{"formula": "tetragonal Y₅GeS₄", "sg": "I4/m, #87", "case": "(110) face", "xc": "r²SCAN", "work function Φ [eV]": 2.15}
{"formula": "Y3N2", "sg": "R-3m", "case": "(01-18) surface", "xc": "r²SCAN", "work function Φ [eV]": 2.32}
{"formula": "rhombohedral Li₂Ca₂Cu₁₅", "sg": "R3̄m, #166", "case": "(011̄2) face", "xc": "r²SCAN", "work function Φ [eV]": 3.58}
{"formula": "hexagonal Sc₃GeN₂", "sg": "P6₃/mmc, #194", "case": "(101̄2) face", "xc": "r²SCAN", "work function Φ [eV]": 3.15}
{"formula": "tetragonal MnFe₈", "sg": "I4/mmm, #139", "case": "(301) face", "xc": "r²SCAN", "work function Φ [eV]": 4.73}
{"formula": "LaPd2Al2", "sg": "P4/nmm", "case": "(201) surface", "xc": "r²SCAN", "work function Φ [eV]": 3.57}
{"formula": "rhombohedral Ho₃S₂", "sg": "R3̄m, #166", "case": "(0001) face", "xc": "r²SCAN", "work function Φ [eV]": 3.67}
{"formula": "Fe5Ga2Si", "sg": "I4/mmm", "case": "(100) surface", "xc": "r²SCAN", "work function Φ [eV]": 4.56}
{"formula": "TiTa6W5", "sg": "Immm", "case": "(100) surface", "xc": "r²SCAN", "work function Φ [eV]": 4.80}
{"formula": "orthorhombic NaBa₄Cd₃", "sg": "Pmmm, #47", "case": "(112) face", "xc": "r²SCAN", "work function Φ [eV]": 2.52}
{"formula": "orthorhombic MgPd₂", "sg": "Pnma, #62", "case": "(010) face", "xc": "r²SCAN", "work function Φ [eV]": 4.25}
{"formula": "tetragonal InMo₄O₆", "sg": "P4/mbm, #127", "case": "(100) face", "xc": "r²SCAN", "work function Φ [eV]": 5.34}
{"formula": "Zr4Cu3", "sg": "I4/mmm", "case": "(001) surface", "xc": "r²SCAN", "work function Φ [eV]": 4.40}
{"formula": "monoclinic Sn₆Se₅", "sg": "C2/m, #12", "case": "(101̄) face", "xc": "r2SCAN+rVV10", "work function Φ [eV]": 4.03}
{"formula": "tetragonal Fe₈Si", "sg": "I4/mmm, #139", "case": "(211) face", "xc": "r²SCAN", "work function Φ [eV]": 4.00}
{"formula": "monoclinic Mg₂Pd₂Ga", "sg": "C2/c, #15", "case": "(010) face", "xc": "r²SCAN", "work function Φ [eV]": 4.09}
{"formula": "orthorhombic Ca₃Mg₄In₄", "sg": "Immm, #71", "case": "(114) face", "xc": "r²SCAN", "work function Φ [eV]": 3.61}
{"formula": "CrB-type YGe", "case": "(101) face", "xc": "r²SCAN", "work function Φ [eV]": 3.66}
{"formula": "Ta4Nb4Ru", "sg": "I4/mmm", "case": "(210) surface", "xc": "r2SCAN+rVV10", "work function Φ [eV]": 4.10}
{"formula": "tetragonal SrRh₂P₂", "sg": "I4/mmm, #139", "case": "(116) face", "xc": "GGA-PBEsol", "work function Φ [eV]": 3.50}
{"formula": "orthorhombic Ti₂P", "sg": "Pnma, #62", "case": "(210) face", "xc": "r²SCAN", "work function Φ [eV]": 3.95}
{"formula": "hexagonal YGa₃", "sg": "P6₃/mmc, #194", "case": "(101̄0) face", "xc": "r²SCAN", "work function Φ [eV]": 3.25}
{"formula": "cubic La₁₂Ni₆Pb", "sg": "Im3̄, #204", "case": "(100) face, spin polarisation off", "xc": "r²SCAN", "work function Φ [eV]": 2.81}
{"formula": "LiNi4O5", "sg": "I4/m", "case": "(001) surface", "xc": "r²SCAN", "work function Φ [eV]": 4.54}
{"formula": "tetragonal TaAl", "sg": "P4/mmm, #123", "case": "(201) face", "xc": "r²SCAN", "work function Φ [eV]": 4.25}
{"formula": "Y2Ni2In", "sg": "P4/mbm", "case": "(211) surface, no spin", "xc": "r²SCAN", "work function Φ [eV]": 3.52}
{"formula": "rhombohedral WBSe", "sg": "R3̄m, #166", "case": "(0001) face", "xc": "r2SCAN+rVV10", "work function Φ [eV]": 4.15}
{"formula": "tetragonal Ti₂Si", "sg": "I4/mcm, #140", "case": "(101) face", "xc": "r²SCAN", "work function Φ [eV]": 3.57}
{"formula": "SmNi4As2", "sg": "P42/mnm", "case": "(210) surface, no spin", "xc": "r²SCAN", "work function Φ [eV]": 3.54}
{"formula": "rhombohedral Ga₃S", "sg": "R3̄m, #166", "case": "(011̄2) face", "xc": "r2SCAN+rVV10", "work function Φ [eV]": 4.04}
{"formula": "CaMnSb2", "sg": "P4/nmm", "case": "(001) surface", "xc": "r²SCAN", "work function Φ [eV]": 4.73}
{"formula": "YSc4O", "sg": "Cmcm", "case": "(110) surface", "xc": "r²SCAN", "work function Φ [eV]": 2.90}